First-principles data

Calculations on W substituting for Si (W_Si) in β-SiC (3C polytype, charge +1, spin 1/2, about D2d symmetry, nucleus: C with 3 Si at 1.89 to 1.91 Å and 1 W at 1.99 Å, 1.99 Å from the atom with the most spin, mean of 4 alike) with r²SCAN on HSE06 geometries (remark: in a test radical the isotropic part was over 25% off the all-electron value) yield an isotropic ¹³C hyperfine coupling constant of -11.2 MHz and an axial component b of the carbon-13 hyperfine tensor (A∥ = a + 2b) of 1.44 MHz.

With HSE06, we obtain for a Ge-vacancy complex (V_C–Ge_C) in cubic diamond (C) (charge -1, spin 1/2, about C2h symmetry, nucleus: C with 3 C at 1.51 to 1.54 Å and 1 Ge at 2.00 Å, 2.74 Å from the atom with the most spin, mean of 2 alike) an isotropic ¹³C hyperfine coupling constant of -13.8 MHz, an axial component b of the carbon-13 hyperfine tensor (A∥ = a + 2b) of -1.19 MHz, an integrated spin magnetization in the atom's Voronoi volume of -0.012 electrons, an atomic s spin population ρ_s (PAW sphere) of -0.002 electrons and a PAW-sphere p spin population of the atom of -0.007 electrons.